First-principles data

r²SCAN run on tetragonal Na₅TbW₄O₁₆ in I4₁/a finished: field gradient Vzz (W) = -17.2 ×10²¹ V/m², field gradient's asymmetry (W) = 0.18